Simulation summary

rev-vdW-DF2//r²SCAN+rVV10 gives the etch step (*O)3Si(OH) + HF(g) + NH3(g) → (*O)3SiF + H2O(g) + NH3(g) (HF replacing OH, with NH3 as the proton's relay) on (10-10) face of α-quartz SiO2 carrying 7.6 vicinal silanol groups per nm² (1.31 nm² cell) (remark: not checked against measurements; a proton is already shared or passed in the adsorbed state) a coadsorption energy E_coads of both reactant molecules (negative = bound) of -1.76 eV. RPBE//r²SCAN+rVV10 predicts that the etch step (*N)2(*NH)SiF + HF(g) + NH3(g) → (*N)2SiF2 + *NH2 + NH3(g) (HF breaking the Si-N back bond (to *NH), with NH3 as the proton's relay) on a-Si3N4 surface model with 4.3 NH2 sites and 4.3 NH sites per nm² (at the Si that starts bonded to F at 1.61, N at 1.70, N at 1.78 and N at 1.82 Å, whose 1.70 Å bond breaks, 1.16 nm² cell) (remark: not checked against measurements; a proton is already shared or passed in the adsorbed state; one patch of a glass that a learned potential made; one site of one small amorphous model; the surface is metastable, as it has a lower form) has a coadsorption energy E_coads of both reactant molecules (negative = bound) of -0.85 eV. RPBE//r²SCAN+rVV10 gives the etch step (*Ge)(*Si)(*SiH)Ge(OH) + H2O(g) + H2O(g) → (*Si)(*SiH)Ge(OH)2 + *GeH + H2O(g) (H2O breaking the Ge-Ge back bond, with a second H2O as the proton's relay) on dimerized Si0.5Ge0.5(100)-(2×1) with all dimer atoms singly capped by hydrogen (at the Ge that starts bonded to O at 1.81, Si at 2.40, Si at 2.47 and Ge at 2.45 Å, whose 2.45 Å bond breaks, 1.22 nm² cell) (remark: not checked against measurements; one random arrangement of the alloy) a coadsorption energy E_coads of both reactant molecules (negative = bound) of -0.11 eV, a reaction energy from separated reactants to separated products of 1.01 eV, a reaction energy ΔEr (free reactants to adsorbed products, desorption excluded) of 0.98 eV and a desorption energy of the gas-phase product of 0.03 eV. rev-vdW-DF2//r²SCAN+rVV10 predicts that the etch step (*Ge)GeH2(OH) + HF(g) + H2O(g) → *GeH + GeH2F(OH)(g) + H2O(g) (HF breaking the last Ge-Ge back bond, with H2O as the proton's relay) on (111)-oriented germanium in which every top surface atom carries one H atom (1.25 nm² cell) (remark: not checked against measurements) has a coadsorption energy E_coads of both reactant molecules (negative = bound) of -1.01 eV, a reaction energy from separated reactants to separated products of -0.03 eV, a reaction energy ΔEr (free reactants to adsorbed products, desorption excluded) of -0.50 eV and a combined desorption energy of the two volatile products of 0.47 eV. RPBE//r²SCAN+rVV10 predicts that the etch step (*Si)2(*SiI)SiI + H2O(g) + H2O(g) → (*Si)2(*SiI)Si(OH) + HI(g) + H2O(g) (H2O replacing I, with a second H2O as the proton's relay) on I-terminated Si(100)-(2×1) (one I per dimer atom) (1.18 nm² cell) (remark: not checked against measurements; includes the strain of a crowded layer) has a coadsorption energy E_coads of both reactant molecules (negative = bound) of -0.13 eV and a reaction energy from separated reactants to separated products of -0.44 eV. RPBE//r²SCAN+rVV10 gives the etch step *Zn + *SH + HCl(g) + H2O(g) → *Zn-Cl + H2O(g) + H2S(g) (HCl turning SH into H2S, with H2O as the proton's relay) on zb-ZnS(110) with 1 ML H2S (one per top Zn), a third of the H2S dissociated to SH + H (1.22 nm² cell) (remark: not checked against measurements; the reference surface relaxed to a lower form) a coadsorption energy of the two molecules before reaction (negative = bound) of -0.13 eV, a reaction energy from the separated reactants to the separated products of -0.47 eV, a ΔE (separated reactants → separated products, best site) of -0.45 eV and an energy of the adsorbed products relative to the separated reactants, before desorption of 0.32 eV. RPBE//r²SCAN+rVV10 gives the etch step *TiF + *O + HF(g) + HF(g) → *TiF-F + *O-H + HF(g) (HF splitting its H-F bond over TiF and O, with a second HF as the proton's relay) on fluorinated anatase TiO2(001), with 4.7 terminal F per nm² (1.28 nm² cell) (remark: not checked against measurements) a coadsorption energy of the two molecules before reaction (negative = bound) of -0.31 eV, a reaction energy from the separated reactants to the separated products of -0.31 eV, an energy of the adsorbed products relative to the separated reactants, before desorption of 0.01 eV and a product desorption energy of -0.32 eV. rev-vdW-DF2//r²SCAN+rVV10 gives the etch step (*NH)2(*O)Si(OH) + HF(g) + NH3(g) → (*NH)2SiF(OH) + *OH + NH3(g) (HF breaking the Si-O back bond, with NH3 as the proton's relay) on amorphous Si2N2O with 1.7 × 10¹⁴ NH2/cm², 3.4 × 10¹⁴ OH/cm² and 3.4 × 10¹⁴ NH/cm² (at the Si that starts bonded to O at 1.62, O at 1.66, N at 1.70 and N at 1.73 Å, whose 1.66 Å bond breaks, 1.18 nm² cell) (remark: not checked against measurements; a proton is already shared or passed in the adsorbed state; one patch of a glass that a learned potential made; one site of one small amorphous model; the surface is metastable, as it has a lower form) a coadsorption energy E_coads of both reactant molecules (negative = bound) of -1.79 eV.